When LiMg2FeO4 (Pmn21) is calculated with r²SCAN+U+rVV10, the bulk modulus B is 104 GPa.
We ran r²SCAN+rVV10 on chalcopyrite BeSiAs2 (I-42d) and found that its bulk modulus B is 86 GPa.
We ran DFT (r2SCAN) on SrMg3Hg2 (P6/mmm) and found that its bulk modulus B is 41 GPa.
We ran DFT (r2SCAN) on MgMoB4 (P6/mmm) and found that its bulk modulus B is 214 GPa.